First-principles data

rev-vdW-DF2 predicts that SiClOC(CH3)(CHC(CH3)(O))(a) fragmentation to acac(a) + SiCl(a) on (011)-oriented, Si-terminated RhSi (MnP type, axes chosen so that b < a < c) (acac: acetylacetonate) has a breaking O-Si bond distance at the TS of 2.27 Å, an abs(ν_imag) at the TS, rigid slab of 85 cm⁻¹, a q_Bader(ads) at the TS of -0.47 e and a zero-point energy contribution to the forward activation barrier of -0.07 eV.

rev-vdW-DF2 gives the surface reaction SiOC(CH3)(CHC(CH3)(O))(ads) → acac(ads) + Si(ads) on Co(0001) (acac: acetylacetonate) a breaking O-Si bond distance at the TS of 2.15 Å, an abs(ν_imag) at the TS, rigid slab of 56 cm⁻¹, a q_Bader(ads) at the TS of -0.73 e and a zero-point energy contribution to the forward activation barrier of -0.05 eV.

rev-vdW-DF2 predicts that SiO* → O* + Si* on Ru(10-11) has a breaking O-Si bond distance at the TS of 2.10 Å, an abs(ν_imag) at the TS, rigid slab of 274 cm⁻¹, a q_Bader(ads) at the TS of -0.31 e and a zero-point energy contribution to the forward activation barrier of -0.03 eV.

rev-vdW-DF2 gives the splitting of SiH3OH* into SiH3* and OH* on the Mo3Si(110) surface with silicon as the outermost layer a breaking O-Si bond distance at the TS of 2.52 Å, an abs(ν_imag) at the TS, rigid slab of 82 cm⁻¹, a q_Bader(ads) at the TS of -0.97 e and a zero-point energy contribution to the forward activation barrier of -0.05 eV.

rev-vdW-DF2 predicts that the fragmentation of SiHOCH(CH2N(CH3)2)(CH3) adsorbed on Cu(111) into the surface species SiH and 1-(dimethylamino)propan-2-olate (dmap: 1-dimethylamino-2-propoxide) has a breaking O-Si bond distance at the TS of 2.65 Å, an abs(ν_imag) at the TS, rigid slab of 60 cm⁻¹, a q_Bader(ads) at the TS of -0.24 e and a zero-point energy contribution to the forward activation barrier of -0.04 eV.

rev-vdW-DF2 predicts that the reaction SiO* → O* + Si* on Ni-terminated δ-Ni2Si(100) (axes b < a < c) has a breaking O-Si bond distance at the TS of 2.27 Å, an abs(ν_imag) at the TS, rigid slab of 154 cm⁻¹, a q_Bader(ads) at the TS of -0.84 e and a zero-point energy contribution to the forward activation barrier of -0.02 eV.

rev-vdW-DF2 gives the reaction SiO* → O* + Si* on Si-terminated IrSi(011) (axes b < a < c) a breaking O-Si bond distance at the TS of 3.67 Å, an abs(ν_imag) at the TS, rigid slab of 76 cm⁻¹, a q_Bader(ads) at the TS of -0.41 e and a zero-point energy contribution to the forward activation barrier of -0.02 eV.

rev-vdW-DF2 gives the reaction SiCl3OC(CH3)(CHC(CH3)(O))* → acac* + SiCl3* on Si-terminated CoSi2(111) (acac: acetylacetonate) (remark: DFT didn't follow the whole path) a breaking O-Si bond distance at the TS of 1.79 Å, an abs(ν_imag) at the TS, rigid slab of 27 cm⁻¹, a q_Bader(ads) at the TS of -1.61 e and a zero-point energy contribution to the forward activation barrier of -0.05 eV.

rev-vdW-DF2 gives the surface reaction SiH2OC(CH3)(CHC(CH3)(O))_ads → acac_ads + SiH2_ads on Rh(211) (acac: acetylacetonate) (remark: the barrier may be too low, as DFT didn't follow the whole path) a breaking O-Si bond distance at the TS of 2.86 Å, an abs(ν_imag) at the TS, rigid slab of 51 cm⁻¹, a q_Bader(ads) at the TS of 0.13 e and a zero-point energy contribution to the forward activation barrier of -0.02 eV.

rev-vdW-DF2 predicts that the reaction SiH2OC(CH3)(CHC(CH3)(O))* → acac* + SiH2* on Ni/Si-terminated NiSi(111) (acac: acetylacetonate) (remark: a lower path, on which other bonds change too, may exist) has a breaking O-Si bond distance at the TS of 2.28 Å, an abs(ν_imag) at the TS, rigid slab of 192 cm⁻¹, a q_Bader(ads) at the TS of -1.65 e and a zero-point energy contribution to the forward activation barrier of -0.03 eV.

rev-vdW-DF2 gives the SiOH* → OH* + Si* step on the Si-terminated Mo5Si3(110) slab a breaking O-Si bond distance at the TS of 2.71 Å, an abs(ν_imag) at the TS, rigid slab of 81 cm⁻¹, a q_Bader(ads) at the TS of -0.61 e and a zero-point energy contribution to the forward activation barrier of -0.03 eV.

rev-vdW-DF2 predicts that the splitting of SiH3OCH3* into CH3O* and SiH3* on the NbSi2(10-12) surface with silicon as the outermost layer (remark: the barrier may be too low, as DFT didn't follow the whole path) has a breaking O-Si bond distance at the TS of 2.59 Å, an abs(ν_imag) at the TS, rigid slab of 61 cm⁻¹, a q_Bader(ads) at the TS of -0.99 e and a zero-point energy contribution to the forward activation barrier of -0.05 eV.

rev-vdW-DF2 predicts that the reaction SiO* → O* + Si* on Si-terminated TaSi2(10-12) has a breaking O-Si bond distance at the TS of 2.35 Å, an abs(ν_imag) at the TS, rigid slab of 155 cm⁻¹, a q_Bader(ads) at the TS of -1.17 e and a zero-point energy contribution to the forward activation barrier of -0.01 eV.